Computed values

## V5CuFe4 (P4/mmm)
SevenNet-l3i5 (machine-learned potential) results
remark: doubtful: it relaxed to a cell whose proportions differ from the given one's by over 8%
lowest zone-center optical phonon frequency (negative if imaginary): 48.71 cm^-1

## VMo$_{3}$S$_{2}$Se$_{6}$ (Pm, No. 6)
r2SCAN+D3(BJ) results
unit-cell parameter a: 5.668 Å
lattice constant b: 3.269 Å
unit-cell edge length c: 12.69 Å
ρ: 6.193 g/cm³
average nearest-neighbor distance ⟨d$_{NN}$⟩: 2.463 Å
conventional-cell β: 90.03 degrees

## cubic Laves phase Cr$_{2}$Nb
LDA results
average DOS within approximately ±0.2 eV of the Fermi level: 1.194 states/eV per atom

## CsHg (P-1)
vdW-DF3-opt2 results
ΔE$_{f}$: -0.27 eV/atom

## ZrNb2Si2C5 (P3m1), P3m1 order with 10% unlike pairs
r2SCAN results
average DOS within approximately ±0.4 eV of the Fermi level: 0.283 states/eV per atom
total energy with respect to the P3m1 configuration with 20% unlike-atom pairs: 0.787 meV atom⁻¹

## intermetallic Ti$_{3}$Rh (Cmcm, No. 63)
HSE06 results
average DOS within approximately ±0.2 eV of the Fermi level: 0.402 states/eV per atom
G$_{H}$: 79.20 GPa
E$_{VRH}$: 203.9 GPa
polycrystalline Poisson's ratio ν (Hill average): 0.287
polycrystalline longitudinal sound velocity: 6.356 km s⁻¹
polycrystalline shear wave velocity: 3.471 km s⁻¹

## Be2Cd3S4Te (R3m)
r2SCAN results
ΔE$_{f}$: -0.72 eV/atom

## ordered Ba$_{0.25}$Ca$_{0.75}$MgSbH (I4mm, No. 107)
PBEsol results
C$_{44}$: 29.23 GPa
polycrystalline Poisson's ratio ν (Hill average): 0.228
polycrystalline longitudinal sound velocity: 4.297 km s⁻¹
polycrystalline shear wave velocity: 2.551 km s⁻¹
elastic Debye temperature θ$_{D}$: 302.8 K

## lead cadmium selenide PbCdSe$_{2}$ (P3m1, No. 156)
CAM-B3LYP results
calculated direct gap E$_{g}$,dir: 4.209 eV

## rubidium zinc tin telluride Rb$_{2}$ZnSnTe$_{4}$ (I$\bar{4}$2m, No. 121), -1% uniaxial strain along [001]
HSE06 results
average electron effective mass: 0.35 m_0

## intermetallic FeRh$_{2}$In$_{3}$ (P4/mmm, No. 123)
r2SCAN+SOC results
remark: not the ground state
average DOS within approximately ±0.2 eV of the Fermi level: 0.489 states/eV per atom
largest atomic spin magnetic moment: 2.661 Bohr magnetons
maximum absolute local orbital moment: 0.065 Bohr magnetons

## intermetallic MnAlSn (P4/nmm, No. 129), spins parallel
WC results
largest atomic spin magnetic moment: 1.970 Bohr magnetons

## strontium manganese tungsten oxide SrMnWO$_{6}$ (P312, No. 149)
DD-RSH-CAM results
calculated band gap E$_{g}$: 4.65 eV

## intermetallic NbCu$_{2}$ (Cmcm, No. 63), on the lattice of VCu2
PBEsol results
average DOS within approximately ±0.4 eV of the Fermi level: 0.650 states/eV per atom

## Sc2MnCo3 (Cmmm), on the lattice of Sc2MnRh3
r2SCAN results
average DOS within approximately ±0.2 eV of the Fermi level: 0.846 states/eV per atom
electron spin polarization in an energy window around E$_{F}$: -40.05 %
largest atomic spin magnetic moment: 3.447 Bohr magnetons

## CsReCl6 (R-3m), at 2 GPa
PBEsol results
average volume per atom: 26.6 Å³/atom